compound & space group & system & functional & remark & result \\
\hline
Ta$_{3}$Nb$_{3}$AsP$_{5}$ & No. 8 & neutral phosphorus-on-tantalum antisite (P$_{\mathrm{Ta}}$) (site 1 of 3), 36-atom simulation cell, with respect to the elemental phases & DFT (LDA) & doubtful: it includes the strain energy of another functional's geometry & energy of formation 3.84 eV \\
Ta$_{2}$MoPd(110) surface & No. 123 & 11.4 Å thick & HSEsol & doubtful: it includes the strain energy of another functional's geometry & specific surface energy 2.56 J m-2 \\
epsilon-titanium monoxide & - & indium substituting for titanium (In$_{\mathrm{Ti}}$) (6-fold site), sublattice concentration 1/18 & DFT-r2SCAN & - & a-axis length 4.996 Å; cell length c 2.925 Å; ⟨d⟩ from the doped site to its 6 NNs 2.279 Å; ΔV/V (per-atom volumes) 2.754 % \\
CsSrBiBr$_{6}$(11$\bar{2}$0) surface & No. 149 & 7.6 Å thick & DFT-r2SCAN & - & theoretical band gap E$_{g}$ 3.89 eV \\